Computed values

InGaZnO4 [P2/m], Sn on Ga's site next to interstitial F, with its cations ordered, in its lowest form at each charge
functional: HSE06
remark: not checked against measurements
lowest eigenvalue of the elastic dipole tensor in charge state 0 (positive for lattice expansion): 13.0 eV
middle principal value of the elastic dipole tensor P_ij at q = 0 (positive = expands the crystal): 17.2 eV
highest principal component of the elastic dipole tensor, P_max (charge state 0, positive for expansion of the host): 18.1 eV

wurtzite AlN [P63mc], vacancy of Al next to interstitial H, in its lowest form at each charge
functional: DD-r2SCAN
remark: not checked against measurements
lowest diagonal component of the elastic dipole tensor in its principal axes, for charge state -1 and a Fermi level at the valence band edge (positive if it swells the crystal): -3.8 eV
middle principal elastic dipole moment at charge -1, Fermi level at VBM (sign convention: positive expands the crystal): 8.5 eV
maximum eigenvalue of the elastic dipole tensor P_ij for q = -1 and E_F = E_VBM (positive = expansive): 10.2 eV

α-quartz SiO2 [P3221], C on Si's site next to a vacancy of O, in its lowest form at each charge
functional: DD-r2SCAN
remark: the supercell may bias an open shell's anisotropy; depends on the cell's size; not checked against measurements
lowest diagonal component of the elastic dipole tensor in its principal axes, for charge state -1 and a Fermi level at the valence band edge (positive if it swells the crystal): -16.5 eV
middle principal elastic dipole moment at charge -1, Fermi level at VBM (sign convention: positive expands the crystal): -9.4 eV
maximum eigenvalue of the elastic dipole tensor P_ij for q = -1 and E_F = E_VBM (positive = expansive): 6.8 eV

wurtzite GaN [P63mc], N on Ga's site, in its lowest form at each charge
functional: r2SCAN
remark: not checked against measurements
lowest eigenvalue of the elastic dipole tensor in charge state 0 (positive for lattice expansion): -13.8 eV
middle principal value of the elastic dipole tensor P_ij at q = 0 (positive = expands the crystal): -13.8 eV
highest principal component of the elastic dipole tensor, P_max (charge state 0, positive for expansion of the host): 7.7 eV

GaAs, phosphorus-on-gallium substitution (P_{Ga}), most favourable atomic arrangement for each defect charge
functional: HSE06
remark: the same atoms are lower as another defect
lowest eigenvalue of the elastic dipole tensor in charge state 0 (positive for lattice expansion): -3.2 eV
middle principal value of the elastic dipole tensor P_ij at q = 0 (positive = expands the crystal): -3.2 eV
highest principal component of the elastic dipole tensor, P_max (charge state 0, positive for expansion of the host): 4.9 eV

rutile GeO₂, pair made of a vacant germanium site and a vacant oxygen site (Va_{Ge}–Va_{O}), most favourable atomic arrangement for each defect charge
functional: DD-r2SCAN
remark: the supercell may bias an open shell's anisotropy; not checked against measurements
lowest diagonal component of the elastic dipole tensor in its principal axes, for charge state -1 and a Fermi level at the valence band edge (positive if it swells the crystal): -1.6 eV
middle principal elastic dipole moment at charge -1, Fermi level at VBM (sign convention: positive expands the crystal): 4.0 eV
maximum eigenvalue of the elastic dipole tensor P_ij for q = -1 and E_F = E_VBM (positive = expansive): 19.5 eV

diamond cubic Si [Fd-3m], Sn on Si's site next to interstitial N, in its lowest form at each charge
functional: DD-r2SCAN
lowest diagonal component of the elastic dipole tensor in its principal axes, for charge state -1 and a Fermi level at the valence band edge (positive if it swells the crystal): -3.4 eV
middle principal elastic dipole moment at charge -1, Fermi level at VBM (sign convention: positive expands the crystal): 8.7 eV
maximum eigenvalue of the elastic dipole tensor P_ij for q = -1 and E_F = E_VBM (positive = expansive): 19.8 eV

3C-SiC, pair made of a nitrogen-on-carbon substitution and interstitial hydrogen (N_{C}–Hᵢ), most favourable atomic arrangement for each defect charge
functional: r2SCAN
remark: not checked against measurements
lowest eigenvalue of the elastic dipole tensor in charge state 0 (positive for lattice expansion): -2.3 eV
middle principal value of the elastic dipole tensor P_ij at q = 0 (positive = expands the crystal): -0.1 eV
highest principal component of the elastic dipole tensor, P_max (charge state 0, positive for expansion of the host): 0.7 eV